Calculated properties

| formula | space group | case | method | calculated smallest direct gap [eV] | experiment |
|---|---|---|---|---|---|
| Si2CGe | I-42d | biaxially strained by +2% in the (001) plane, cell otherwise fixed | PBE0@PBE | 1.567 | - |
| willemite-II Si3N4 | I-43d | -4.5% (110) biaxial strain | PBEsol | 3.660 | unstrained Si3N4 (c (cubic), Fd-3m): band gap = 4.8 eV |
| In2AsP | P3m1 | +2% biaxial strain in the (0001) plane, other dimensions held | r2SCAN | 0.357 | - |
| SnO2 | C2/c | - | PBEsol | 0.680 | SnO2 (P42/mnm): band gap = 3.6 eV (bulk) |